Computed values

compound, symmetry, functional, net magnetization [μB per atom]
ordered GeTe0.5S0.5, Cm, DFT (PBE), 0.00
Ti2AlB6, P6/mmm, DFT (PBE), 0.00
(C4H8O2)(C2I4), P-1, r2SCAN+D4, 0.00
Li5Cu10Al2Si3, C2/m, r2SCAN meta-GGA, 0.00
3.65 Å phase (MgSi(OH)6), P21, r2SCAN meta-GGA, 0.00
ThIn, Pm-3m, r2SCAN meta-GGA, 0.33
AgAl3Te5, C2, r2SCAN meta-GGA, 0.00
zinc silicon nitride, I-42d, r2SCAN meta-GGA, 0.00